With r2SCAN+rVV10, we obtain for rhombohedral S3 Sc4 (R-3m) a N(E) within ~0.2 eV of E_F of 0.551 states/eV per atom.
With r²SCAN, we obtain for tetragonal Fe1 Se4 V4 (I4/m) (remark: doubtful) a N(E) within ~0.2 eV of E_F of 0.616 states/eV per atom, a spin polarisation in the vicinity of the Fermi level of 17.97 % and a highest spin moment of any atom of 2.498 μB.
With LDA, we obtain for 1T-HfTe2 (P-3m1) (+1.5% shear strain between [1-100] and [11-20]) a N(E) within ~0.2 eV of E_F of 0.303 states/eV per atom, an average electron speed at the Fermi level of 5.579 10⁵ m/s, an E_strain of 0.709 meV/atom and a τ of 0.548 GPa.
Calculations on L12 TiNi3 (Pm-3m) with HSE (remark: doubtful: the average over energy may be far from the value at the Fermi level itself, and can even change the other way) yield a N(E) within ~0.2 eV of E_F of 0.269 states/eV per atom.
With WC, we obtain for monoclinic C4 Nb2 Ti3 (C2/m) (-2.4% isotropic strain within the (010) plane) a N(E) within ~0.2 eV of E_F of 0.351 states/eV per atom.
With optB86b-vdW, we obtain for orthorhombic Co1 Ir1 Zn6 (Pmm2) a N(E) within ~0.2 eV of E_F of 0.455 states/eV per atom.
Calculations on Zr6AuSn (Pm-3) with r2SCAN+rVV10 yield a N(E) within ~0.2 eV of E_F of 0.614 states/eV per atom.
Calculations on monoclinic Al1 In3 N2 Sb2 (Cm) with HSE yield a N(E) within ~0.2 eV of E_F of 0.313 states/eV per atom.
Calculations on orthorhombic Hf2 O1 Sn1 (Fdd2) (P = 8 GPa) with r2SCAN+SOC yield a N(E) within ~0.2 eV of E_F of 0.227 states/eV per atom.
With r²SCAN, we obtain for orthorhombic Cd1 Ga2 Mg1 Ni4 (Cmmm) (keeping the MgCdPt4Ga2 lattice) a N(E) within ~0.2 eV of E_F of 0.538 states/eV per atom.
Calculations on rhombohedral Co1 Fe1 Pt5 (R3m) with r²SCAN yield a N(E) within ~0.2 eV of E_F of 0.825 states/eV per atom, a spin polarisation in the vicinity of the Fermi level of -35.12 % and a highest spin moment of any atom of 3.242 μB.
With HSE, we obtain for α-MoB2 (P6/mmm) (+3% biaxial strain in (11-20), no Poisson relaxation) a N(E) within ~0.2 eV of E_F of 0.434 states/eV per atom, an average electron speed at the Fermi level of 7.215 10⁵ m/s, an E_strain of 35.34 meV/atom and an average in-plane stress (tensile positive) of 20.41 GPa.